ωB97M-V/SMD//B3LYP-D4 gives the first transition state of Ga-As bond breaking in the aqueous etching of GaAs by HF (modeled with the Ga(OH)₂(H₂O)-AsH₂ cluster) (4 further explicit waters, etchant at 1 mol/L, a path on which the metal first binds the new group; at this point: Ga-F forms) a Ga-As WBO (bond to leaving group) of 0.98, an IAO partial charge of the central Ga of 1.06 e, a q_IAO(leaving As) of -0.12 e and a Ga-F WBO (bond being formed) of 0.21.